Calculated properties

When OH⁻ attack on a WO2(OH)-OWO2OH cluster representing WO3 with W–O bond rupture in aqueous medium (2 extra explicit H2O, [etchant] = 1 M, hydrolysis pathway) is calculated with LC-ωPBE-D3(BJ)/SMD//B3LYP-D4 (remark: this method missed its lab check; the change with temperature is unreliable; the metal has fewer neighbors than in many solids, so may react far more easily than its film; the metal may hold too few waters; ωB97M-V's barriers on metals are below measured ones; forms with a further bridge, which can be much lower, were left out), the log10 of the per-bond transition state theory rate in s⁻¹ at 80 °C in 1 M etchant is 10.6.
We ran ωB97M-V/C-PCM//B3LYP-D4 on the aqueous cleavage of the Si-N bond of Si(NH2)3-NH2 (a cluster model of silicon nitride) by water (helped by acetic acid) (3 additional explicit water molecules, 1 M etchant, associative mechanism) (remark: this method missed its lab check; the change with temperature is unreliable; ωB97M-V's Si-N barriers are far below those from measured etch rates) and found that its log10 of the per-bond transition state theory rate in s⁻¹ at 80 °C in 1 M etchant is 5.9.
When the H2NCH2CH2NH2-assisted aqueous reaction Si(NH2)2F-NHSiH3 + H2O (Si–N cleavage, silicon nitride cluster model) (3 additional explicit water molecules, 1 M etchant, associative mechanism) is calculated with ωB97M-V/C-PCM//B3LYP-D4 (remark: this method missed its lab check; the change with temperature is unreliable; probably overstates the barrier, as another protonated group would leave first; ωB97M-V's Si-N barriers are far below those from measured etch rates), the log10 of the per-bond transition state theory rate in s⁻¹ at 80 °C in 1 M etchant is 2.2.
When the Si–N bond-breaking reaction between HF and Si(NHSiH3)3-NH2 (silicon nitride in the cluster approximation) under aqueous conditions (3 additional explicit water molecules, 1 M etchant, associative mechanism) is calculated with LC-ωPBE-D3(BJ)/SMD//B3LYP-D4 (remark: this method missed its lab check; the change with temperature is unreliable; ωB97M-V's Si-N barriers are far below those from measured etch rates), the log10 of the per-bond transition state theory rate in s⁻¹ at 80 °C in 1 M etchant is 8.4.
When the cleavage of the W–O bond by H3PO4 in water for the WO2(OH)-OWO2OH cluster model of WO3 (pathway with the entering group first bound to the metal, at 1 M etchant with 3 more explicit waters) is calculated with PBE0-D3(BJ)/SMD//B3LYP-D4 (remark: this method missed its lab check; the change with temperature is unreliable; rough, as its top isn't a saddle; the metal has fewer neighbors than in many solids, so may react far more easily than its film; the metal may hold too few waters; ωB97M-V's barriers on metals are below measured ones; forms with a further bridge, which can be much lower, were left out), the log10 of the per-bond transition state theory rate in s⁻¹ at 80 °C in 1 M etchant is 9.3 and the log10 of the per-bond transition state theory rate in s⁻¹ at 160 °C in 1 M etchant is 9.5.
We ran LC-ωPBE-D3(BJ)/SMD//B3LYP-D4 on the aqueous cleavage of the Si-O bond of Si(CH2CH2CF3)(OH)2-OSiH3 (a cluster model of a low-k film or a silane's monolayer) by F⁻ (3 additional explicit water molecules, 1 M etchant, associative mechanism) (remark: this method missed its lab check; the change with temperature is unreliable) and found that its log10 of the per-bond transition state theory rate in s⁻¹ at 80 °C in 1 M etchant is -0.3.
When the aqueous cleavage of the Si-N bond of Si(OSi(OH)3)(OH)2-NHSiH3 (a cluster model of nitride with silica on it) by HF (3 further explicit waters, etchant at 1 mol/L, associative path) is calculated with PBE0-D3(BJ)/SMD//B3LYP-D4 (remark: this method missed its lab check; the change with temperature is unreliable; ωB97M-V's Si-N barriers are far below those from measured etch rates), the log10 of the per-bond transition state theory rate in s⁻¹ at 80 °C in 1 M etchant is 5.5.
When the aqueous cleavage of the Si-N bond of Si(NH2)2F-NHSiH3 (a cluster model of silicon nitride) by water (helped by NH4⁺) (3 further explicit waters, etchant at 1 mol/L, associative path) is calculated with LC-ωPBE-D3(BJ)/SMD//B3LYP-D4 (remark: this method missed its lab check; the change with temperature is unreliable; ωB97M-V's Si-N barriers are far below those from measured etch rates), the log10 of the per-bond transition state theory rate in s⁻¹ at 80 °C in 1 M etchant is 4.2.
We ran r2SCAN-D4/SMD//B3LYP-D4 on the aqueous cleavage of the Si-O bond of Si(CH3)2(OH)-OSi(OH)3 (a cluster model of a low-k organosilicate) by HF (3 further explicit waters, etchant at 1 mol/L, associative path) (remark: this method missed its lab check; the change with temperature is unreliable) and found that its log10 of the per-bond transition state theory rate in s⁻¹ at 80 °C in 1 M etchant is -0.2.
When the aqueous cleavage of the Ge-N bond of Ge(OH)3-NHGeH3 (a cluster model of germanium oxynitride) by F⁻ (3 additional explicit water molecules, 1 M etchant, associative mechanism) is calculated with LC-ωPBE-D3(BJ)/SMD//B3LYP-D4 (remark: this method missed its lab check; the change with temperature is unreliable), the log10 of the per-bond transition state theory rate in s⁻¹ at 80 °C in 1 M etchant is 2.8.
We ran PBE0-D3(BJ)/SMD//B3LYP-D4 on OH⁻ attack on a Si(OSiH3)2Cl-OSiH3 cluster representing SiO2 with Si–O bond rupture in aqueous medium (3 additional explicit water molecules, 1 M etchant, associative mechanism) (remark: this method missed its lab check; the change with temperature is unreliable) and found that its log10 of the per-bond transition state theory rate in s⁻¹ at 80 °C in 1 M etchant is 1.3.
We ran r2SCAN-D4/SMD//B3LYP-D4 on the aqueous cleavage of the Ge-Si bond of Ge(OH)2F-SiH3 (a cluster model of SiGe) by HF (3 further explicit waters, etchant at 1 mol/L, associative path) (remark: this method missed its lab check; the change with temperature is unreliable; ωB97M-V's barriers for Ge and SiGe are far above those from measured etch rates) and found that its log10 of the per-bond transition state theory rate in s⁻¹ at 80 °C in 1 M etchant is -12.9.
We ran ωB97M-V/C-PCM//B3LYP-D4 on In–P bond scission in In(OH)2(H2O)-PH2, a molecular model of InP, via acidic hydrolysis with H3O⁺ in water (3 extra explicit H2O, [etchant] = 1 M, hydrolysis pathway) (remark: this method missed its lab check; the change with temperature is unreliable; the metal has fewer neighbors than in many solids, so may react far more easily than its film; the metal may hold too few waters; ωB97M-V's barriers on metals are below measured ones) and found that its log10 of the per-bond transition state theory rate in s⁻¹ at 80 °C in 1 M etchant is -3.1 and its log10 of the per-bond transition state theory rate in s⁻¹ at 160 °C in 1 M etchant is -0.1.
We ran LC-ωPBE-D3(BJ)/SMD//B3LYP-D4 on Si–N bond cleavage by F⁻ in the silicon nitride cluster model Si(OH)2F-NHSiH3 in aqueous solution (3 additional explicit water molecules, 1 M etchant, associative mechanism) (remark: this method missed its lab check; the change with temperature is unreliable; ωB97M-V's Si-N barriers are far below those from measured etch rates) and found that its log10 of the per-bond transition state theory rate in s⁻¹ at 80 °C in 1 M etchant is 1.9.
We ran ωB97M-V/C-PCM//B3LYP-D4 on NH2O⁻ attack on a Si(OSiH3)F2-OSiH3 cluster representing SiO2 with Si–O bond rupture in aqueous medium (3 additional explicit water molecules, 1 M etchant, associative mechanism) (remark: this method missed its lab check; the change with temperature is unreliable) and found that its log10 of the per-bond transition state theory rate in s⁻¹ at 80 °C in 1 M etchant is 1.4.
When the aqueous cleavage of the Ge-Te bond of GeH2(OH)-TeGeH3 (a cluster model of GeTe) by HBr (3 further explicit waters, etchant at 1 mol/L, its parts already together, direct path with no adduct) is calculated with PBE0-D3(BJ)/SMD//B3LYP-D4 (remark: this method missed its lab check; the change with temperature is unreliable; the vibrations don't confirm a saddle), the log10(k_Eyring/s⁻¹) per bond at 80 °C with 1 mol/L pre-associated etchant is 2.8.
When H2PO4⁻ attack on a Ti(OH)3-OTi(OH)3 cluster representing TiO2 with Ti–O bond rupture in aqueous medium (pathway with the entering group first bound to the metal, at 1 M etchant with 3 more explicit waters) is calculated with PBE0-D3(BJ)/SMD//B3LYP-D4 (remark: this method missed its lab check; the change with temperature is unreliable; the metal has fewer neighbors than in many solids, so may react far more easily than its film; the metal may hold too few waters; ωB97M-V's barriers on metals are below measured ones; forms with a further bridge, which can be much lower, were left out), the log10 of the per-bond transition state theory rate in s⁻¹ at 80 °C in 1 M etchant is 4.8 and the log10 of the per-bond transition state theory rate in s⁻¹ at 160 °C in 1 M etchant is 6.1.
We ran r2SCAN-D4/SMD//B3LYP-D4 on the aqueous cleavage of the Si-H bond of SiH(GeH3)2-H (a cluster model of SiGe) by F⁻ (3 further explicit waters, etchant at 1 mol/L, associative path) (remark: this method missed its lab check; the change with temperature is unreliable) and found that its log10 of the per-bond transition state theory rate in s⁻¹ at 80 °C in 1 M etchant is -4.1.
When the reaction in water of the OH⁻ anion with the silicon nitride model compound Si(NHSiH3)F2-NHSiH3 to break the Si–N bond (3 additional explicit water molecules, 1 M etchant, associative mechanism) is calculated with LC-ωPBE-D3(BJ)/SMD//B3LYP-D4 (remark: this method missed its lab check; the change with temperature is unreliable; ωB97M-V's Si-N barriers are far below those from measured etch rates), the log10 of the per-bond transition state theory rate in s⁻¹ at 80 °C in 1 M etchant is 3.6.
When the aqueous cleavage of the Si-H bond of SiH(SiH3)2-H (a cluster model of silicon) by two HF (explicit solvation by 3 extra waters, 1 molar etchant in preassociated form, associative channel) is calculated with ωB97M-V/C-PCM//B3LYP-D4 (remark: this method missed its lab check; the change with temperature is unreliable), the log10(k_Eyring/s⁻¹) per bond at 80 °C with 1 mol/L pre-associated etchant is -4.4.
When Ti–N bond cleavage in Ti(OH)3-NH2 (a cluster model of the oxidized titanium nitride surface) by F⁻ in aqueous solution (pathway with the entering group first bound to the metal, at 1 M etchant with 3 more explicit waters) is calculated with ωB97M-V/C-PCM//B3LYP-D4 (remark: this method missed its lab check; the change with temperature is unreliable; the metal has fewer neighbors than in many solids, so may react far more easily than its film; the metal may hold too few waters; ωB97M-V's barriers on metals are below measured ones), the log10 of the per-bond transition state theory rate in s⁻¹ at 80 °C in 1 M etchant is 10.0.
When the aqueous cleavage of the Si-Si bond of SiH2(OH)-SiH2PH2 (a cluster model of phosphorus-doped silicon) by OH⁻ (3 further explicit waters, etchant at 1 mol/L, associative path) is calculated with ωB97M-V/C-PCM//B3LYP-D4 (remark: this method missed its lab check; the change with temperature is unreliable), the log10 of the per-bond transition state theory rate in s⁻¹ at 80 °C in 1 M etchant is 5.8.
When the reaction of the OH⁻ ion with Si(GeH3)(SiH3)(OH)-H (a cluster model of SiGe) in water that breaks the Si-H bond (3 additional explicit water molecules, 1 M etchant, associative mechanism) is calculated with r2SCAN-D4/SMD//B3LYP-D4 (remark: this method missed its lab check; the change with temperature is unreliable), the log10 of the per-bond transition state theory rate in s⁻¹ at 80 °C in 1 M etchant is 5.3.
When the Si–H bond-breaking reaction of SiGe with HF in aqueous media (cluster model: Si(GeH3)(SiH3)2–H) (3 additional explicit water molecules, 1 M etchant, associative mechanism) is calculated with PBE0-D3(BJ)/SMD//B3LYP-D4 (remark: this method missed its lab check; the change with temperature is unreliable), the log10 of the per-bond transition state theory rate in s⁻¹ at 80 °C in 1 M etchant is -0.9.
We ran ωB97M-V/C-PCM//B3LYP-D4 on the aqueous cleavage of the Ge-H bond of GeH(GeH3)2-H (a cluster model of germanium) by F⁻ (no further explicit waters, etchant at 1 mol/L, direct path with no adduct) (remark: this method missed its lab check; the change with temperature is unreliable; rough, as its top isn't a saddle; with so few waters the separated reactants lie too high, so the etchant seems too reactive; ωB97M-V's barriers for Ge and SiGe are far above those from measured etch rates) and found that its log10 of the per-bond transition state theory rate in s⁻¹ at 80 °C in 1 M etchant is -4.6.
When HO2⁻-induced Ga–N scission in Ga(OH)2(H2O)-NHGa(OH)2(H2O) (a cluster mimicking GaN) in aqueous medium via a pathway that preserves the reagent's O–O bond (pathway with the entering group first bound to the metal, at 1 M etchant with 3 more explicit waters) is calculated with LC-ωPBE-D3(BJ)/SMD//B3LYP-D4 (remark: this method missed its lab check; the change with temperature is unreliable; the metal has fewer neighbors than in many solids, so may react far more easily than its film; the metal may hold too few waters; ωB97M-V's barriers on metals are below measured ones; forms with a further bridge, which can be much lower, were left out), the log10 of the per-bond transition state theory rate in s⁻¹ at 80 °C in 1 M etchant is 0.9.
We ran r2SCAN-D4/SMD//B3LYP-D4 on the Ge wet-etch step modeled by Ge-Ge cleavage of the Ge(GeH3)(OH)2-GeH3 cluster with NH3 in water (adduct-free direct pathway, 1 M etchant, 3 added explicit waters) (remark: this method missed its lab check; the change with temperature is unreliable; ωB97M-V's barriers for Ge and SiGe are far above those from measured etch rates) and found that its log10 of the per-bond transition state theory rate in s⁻¹ at 80 °C in 1 M etchant is -6.2.
We ran PBE0-D3(BJ)/SMD//B3LYP-D4 on the aqueous cleavage of the Si-O bond of SiH2(OSiH3)-OSiH3 (a cluster model of hydrogen silsesquioxane) by acid hydrolysis with H3O⁺ (3 additional explicit water molecules, 1 M etchant, associative mechanism) (remark: this method missed its lab check; the change with temperature is unreliable; probably too high, as the hydronium must stay beside the bond) and found that its log10 of the per-bond transition state theory rate in s⁻¹ at 80 °C in 1 M etchant is -0.5 and its log10 of the per-bond transition state theory rate in s⁻¹ at 160 °C in 1 M etchant is 0.2.
We ran PBE0-D3(BJ)/SMD//B3LYP-D4 on the aqueous cleavage of the Ge-Ge bond of GeH(OH)2-GeH3 (a cluster model of germanium) by HF (3 further explicit waters, etchant at 1 mol/L, associative path) (remark: this method missed its lab check; the change with temperature is unreliable; ωB97M-V's barriers for Ge and SiGe are far above those from measured etch rates) and found that its log10 of the per-bond transition state theory rate in s⁻¹ at 80 °C in 1 M etchant is -9.4.
When the cleavage of the V–O bond by HCl in water for the VO(OH)2-OVO(OH)2 cluster model of V2O5 (3 additional explicit water molecules, 1 M preassociated etchant, incoming ligand binds to the metal first) is calculated with r2SCAN-D4/SMD//B3LYP-D4 (remark: this method missed its lab check; the change with temperature is unreliable; the metal has fewer neighbors than in many solids, so may react far more easily than its film; the metal may hold too few waters; ωB97M-V's barriers on metals are below measured ones; forms with a further bridge, which can be much lower, were left out), the log10(k_Eyring/s⁻¹) per bond at 80 °C with 1 mol/L pre-associated etchant is 3.8.
We ran r2SCAN-D4/SMD//B3LYP-D4 on the splitting of Si(GeH3)(SiH3)(OH)-SiH3 (a cluster standing in for SiGe) at its Si-Si bond by HF in water (3 additional explicit water molecules, 1 M etchant, associative mechanism) (remark: this method missed its lab check; the change with temperature is unreliable) and found that its log10 of the per-bond transition state theory rate in s⁻¹ at 80 °C in 1 M etchant is -2.1.
When F⁻-mediated splitting of Ge(GeH3)(SiH3)(OH)-SiH3 (SiGe model cluster) at its Ge–Si bond under aqueous conditions (adduct-free direct pathway, 1 M etchant, 3 added explicit waters) is calculated with PBE0-D3(BJ)/SMD//B3LYP-D4 (remark: this method missed its lab check; the change with temperature is unreliable; rough, as its top isn't a saddle; ωB97M-V's barriers for Ge and SiGe are far above those from measured etch rates), the log10 of the per-bond transition state theory rate in s⁻¹ at 80 °C in 1 M etchant is -10.3.